Calculated properties

At the r2SCAN meta-GGA level, Sr5MgGa2 (I4/mcm) shows a magnitude of e²qQ/h at the Ga site of 25.9 MHz and a highest nuclear quadrupole resonance frequency of gallium of 13.3 MHz.
At the r2SCAN meta-GGA level, Zr3Ti3Ge2Si (P-62m) shows a magnitude of e²qQ/h at the Ti site of 12.1 MHz, a highest nuclear quadrupole resonance frequency of titanium of 2.41 MHz, an EFG tensor eigenvalue Vzz for Ge of 3.61 ×10²¹ V/m², a ηQ(Ge) of 0.00, a magnitude of e²qQ/h at the Ge site of 17.1 MHz and a highest nuclear quadrupole resonance frequency of germanium of 2.85 MHz.
According to r2SCAN meta-GGA, Ag5IO6 (R-3c) has a magnitude of e²qQ/h at the O site of 8.28 MHz and a highest nuclear quadrupole resonance frequency of oxygen of 2.40 MHz.
According to r2SCAN+rVV10, Sr2PdAuSb2 (P-6m2) has a magnitude of e²qQ/h at the Pd site of 67.7 MHz and a highest nuclear quadrupole resonance frequency of palladium of 20.3 MHz.